Computed values

formula, space group, system, functional, result
Y3Ru2Ga9(123) surface, "Immm, orthorhombic", -, DFT-r2SCAN, work function 4.1 eV
MgRh2Ge2O8, "Imm2, orthorhombic", -, r2SCAN+U, lattice thermal conductivity along a at 300 K by the Boltzmann equation in r2SCAN+U 31.10 W/(m K); lattice thermal conductivity along b at 300 K by the Boltzmann equation in r2SCAN+U 29.15 W/(m K); lattice thermal conductivity along c at 300 K by the Boltzmann equation in r2SCAN+U 32.67 W/(m K); lattice thermal conductivity in its best direction at 300 K by the Boltzmann equation in r2SCAN+U 32.67 W/(m K); free path beyond which half of the heat is carried at 300 K by the Boltzmann equation in r2SCAN+U 203.8 nm; mean lattice thermal conductivity with one isotope of each element at 300 K by the Boltzmann equation in r2SCAN+U 31.49 W/(m K)
AgHg2InS4, "I-42m, tetragonal", temperature: 300, DFT-HSE06, lattice thermal conductivity along c at 300 K by the Boltzmann equation in HSE06 1.04 W/(m K); rise in the lattice thermal conductivity in HSE06 at 300 K with one isotope of each element 0.24 %
Ag4HgGe2S7, "Cc, monoclinic", -, "r2SCAN+rVV10, harmonic", lowest phonon among the waves that double the cell (negative if imaginary) by r2SCAN 17 cm⁻¹; highest phonon at Γ without the LO shift by r2SCAN 421 cm⁻¹; lowest optical phonon at Γ (negative if imaginary) by r2SCAN 19 cm⁻¹; mean phonon frequency by r2SCAN 179 cm⁻¹; zero-point energy by r2SCAN 33.2 meV per atom; ratio of the lowest phonon gap's upper edge to its lower (1 if there is no gap) by r2SCAN 1.15
Mn5Ga, Cmmm, "double counting: fixed, kelvin: 600", r2SCAN+DMFT at 600 K with a fixed double counting, resistivity's change with a tenth of the assumed scattering rate 1 %
brownmillerite Sr2In2O5, -, -, BSE on r2SCAN, linear dichroism of the O K edge 0.94 Mb; depth of the O K edge's first peak under the conduction band by the Bethe-Salpeter equation -4.2 eV
Cd2Si2As3P, C2, (101) surface, DFT-r2SCAN, ionization potential 5.4 eV
Ta3Zn2N(110) surface, "P4132, cubic", -, DFT-r2SCAN, work function 4.1 eV
Ga2Ti2O7, "P21/c, monoclinic", -, DFT-r2SCAN, shear modulus 30 GPa; Young's modulus 80 GPa
InGeSe, "R-3m, rhombohedral", -, DFT-r2SCAN, electron-phonon coupling λ with 0.05 holes per atom in r2SCAN 0.43; logarithmic mean energy of the phonons that couple with 0.05 holes per atom in r2SCAN 12.1 meV; superconducting temperature by anisotropic theory with 0.05 holes per atom in r2SCAN 2.2 K; superconducting temperature with 0.05 holes per atom in r2SCAN 0.7 K
Ti3GeO8, "Cmmm, orthorhombic", -, "HSE06, on the structure from r2SCAN+rVV10, of the electrons alone, at long wavelengths", birefringence in HSE06 0.190; refractive index in HSE06 2.345
OsSbTe, "P21/c, monoclinic", -, DFT-r2SCAN, net magnetic moment 0.0 μB per atom